{"formula": "Sc₂LuYO₆", "sg": "R3", "case": "neutral point defect V_Sc (site 2 of 2), supercell size: 40 atoms, reference: pure elements", "xc": "DFT (PBEsol)", "defect formation enthalpy ΔHf [eV]": 13.66}